First-principles data

r2SCAN+rVV10 predicts that tetragonal (P42/nmc) ZrO2 with Y on 12.5% of the cation sites and compensating vacancies on 3.12% of the O sites (clamped to the polar phase's (111) plane at +2% biaxial strain, in its own lowest orientation, one quasi-random Zr28Y4O62 cell) (remark: not checked against measurements; the tetragonal cell is distorted, and is tetragonal only on average) has a calculated bandgap (counting any defect levels) of 4.33 eV.
HSE06 predicts that wurtzite AlN with Dy on 8.33% of the cation sites (stress-free, one quasi-random Al44Dy4N48 cell) (remark: this method missed its lab check; 4f levels left out) has a calculated bandgap (counting any defect levels) of 4.92 eV.
HSE06 predicts that wurtzite GaN alloyed with Mg and Sn at 25% and 25% of the cation sites, respectively (fully relaxed, single Ga24Mg12Sn12N48 SQS) (remark: this method missed its lab check) has a calculated bandgap (counting any defect levels) of 1.68 eV.
LDA predicts that the Ruddlesden-Popper phase Sr2TiO4 with 1 La-for-Sr and 1 Sc-for-Ti substitutions per 4 formula units (lowest-energy configuration found, zero stress, space group P1) (remark: not checked against measurements) has a calculated bandgap of 1.83 eV.
DD-PBE0 on r2SCAN+rVV10 geometries gives Hf-doped SrTiO3 perovskite (3 Hf replacing Ti per 8 f.u.) (single SQS, zero stress, space group P1) (remark: not checked against measurements) a calculated bandgap of 4.05 eV.
HSE06 on r2SCAN+rVV10 geometries predicts that α-PbO2-structured TiO2 with 1 Hf replacing Ti for every 16 formula units (zero-stress equilibrium geometry, C2 symmetry) (remark: not checked against measurements; the α-PbO2-type cell's phonons weren't tested) has a calculated bandgap of 4.29 eV.
HSE06 on r2SCAN+rVV10 geometries predicts that polar orthorhombic (Pca21) HfO2 with Sc on 3.12% of the cation sites and Ta on 3.12% of the cation sites (stress-free, one quasi-random Hf30ScTaO64 cell, uniform polarization reversal through the tetragonal structure) has a calculated bandgap (at the transition state) of 5.65 eV.
HSE06 gives wurtzite AlN alloyed with Mg and Si at 25% and 25% of the cation sites, respectively (fully relaxed, single Al24Mg12Si12N48 SQS) (remark: this method missed its lab check) a calculated bandgap (counting any defect levels) of 4.19 eV.
LDA predicts that vacancy-compensated Sr-doped Pca2₁ HfO2, Sr on 6.25% of cation sites and vacancies on 3.12% of O sites (film orientation (111), 0% biaxial strain, Hf30Sr2O62 simulation cell, one quasi-random structure) (remark: not checked against measurements) has a calculated bandgap (counting any defect levels) of 3.55 eV.
LDA predicts that zinc blende Al0.83Sc0.17N with Gd on 12.5% of the cation sites (stress-free, one quasi-random Al34Sc8Gd6N48 cell) (remark: the same calculation in HSE06 missed its lab check; 4f levels left out) has a calculated bandgap (counting any defect levels) of 2.69 eV.
HSE06 gives tetragonal (P42/nmc) HfO2:Al,F with Al at a cation-site fraction of 3.12% and F at an anion-site fraction of 1.56% (fully relaxed, single Hf31AlO63F SQS) (remark: not checked against measurements; the tetragonal cell is distorted, and is tetragonal only on average) a calculated bandgap (counting any defect levels) of 6.25 eV.
HSE06 predicts that wurtzite GaN alloyed with Mg and Ta at 33.3% and 16.7% of the cation sites, respectively (fully relaxed, single Ga24Mg16Ta8N48 SQS) (remark: this method missed its lab check) has a calculated bandgap (counting any defect levels) of 2.68 eV.
LDA predicts that monoclinic (P21/c) Hf0.25Zr0.75O2 with uncompensated vacancies on 1.56% of the O sites (stress-free, one quasi-random Zr24Hf8O63 cell) (remark: not checked against measurements) has a calculated bandgap (counting any defect levels) of 1.17 eV.
HSE06 gives wurtzite AlN alloyed with Mg and Ti at 12.5% and 12.5% of the cation sites, respectively (fully relaxed, single Al36Mg6Ti6N48 SQS) (remark: this method missed its lab check) a calculated bandgap (counting any defect levels) of 2.73 eV.
HSE06 on r2SCAN+rVV10 geometries predicts that the 180-degree domain wall lying in the (110) plane of tetragonal KNbO3 (at -3% biaxial strain perpendicular to the polar axis) (remark: not checked against measurements) has a calculated bandgap (of a single domain, on the supercell's k-mesh) of 3.14 eV, a calculated bandgap (with the walls, on the supercell's k-mesh) of 3.12 eV, a valence-band offset relative to a single domain of 0.01 eV and a conduction band edge relative to a single domain's of -0.01 eV.
DD-PBE0 on r2SCAN+rVV10 geometries gives (Sc, Sb) co-doped anatase TiO2 (2 Sc_Ti + 2 Sb_Ti in 8 f.u.) (lowest-energy configuration found, zero stress, space group P2221) (remark: not checked against measurements) a calculated bandgap of 5.06 eV.
HSE06 on r2SCAN+rVV10 geometries predicts that ZrO2:(Y,Ta) in the polar Pca2₁ phase, on 3.12% and 3.12% of cation sites respectively (0 GPa, one Zr30YTaO64 quasirandom supercell, spatially uniform +P to −P switching, tetragonal pathway) has a calculated bandgap (at the transition state) of 5.50 eV.
HSE06 on r2SCAN+rVV10 geometries gives rutile TiO2 ((101) film strained 50% of the way to the lattice of IrO2, space group P21/c) (remark: not checked against measurements) a calculated bandgap of 3.43 eV.
HSE06 on r2SCAN+rVV10 geometries gives monoclinic (P21/c) Hf0.5Zr0.5O2 with Ge on 6.25% of the cation sites (clamped to the polar phase's (001) plane at -2% biaxial strain, in its own lowest orientation, one quasi-random Hf15Zr15Ge2O64 cell) (remark: not checked against measurements) a calculated bandgap (counting any defect levels) of 5.15 eV.
LDA gives 4L WS2 (AbA BaB AcA CaC) (bottom-up stacking notation, uppercase anions) (remark: not checked against measurements) a calculated bandgap of 0.98 eV.
HSE06 predicts that wurtzite AlN alloyed with Mg and Hf at 25% and 25% of the cation sites, respectively (fully relaxed, single Al24Mg12Hf12N48 SQS) (remark: this method missed its lab check) has a calculated bandgap (counting any defect levels) of 3.14 eV.
PBEsol predicts that wurtzite GaN with Sc on 41.7% of the cation sites (stress-free, one quasi-random Ga28Sc20N48 cell) (remark: the same calculation in HSE06 missed its lab check) has a calculated bandgap (counting any defect levels) of 2.58 eV.
LDA predicts that P42/nmc ZrO2 containing 3.12 cation% Si and non-compensating O vacancies on 3.12% of the O sublattice (fully relaxed, single Zr31SiO62 SQS) (remark: not checked against measurements) has a calculated bandgap (counting any defect levels) of 1.08 eV.
HSE06 on r2SCAN+rVV10 geometries gives P42/nmc ZrO2 with 12.5 cation% Ge layered plane by plane into adjacent cation planes normal to the polar phase's b-axis (no external stress, supercell composition Zr28Ge4O64) (remark: not checked against measurements) a calculated bandgap (counting any defect levels) of 5.64 eV.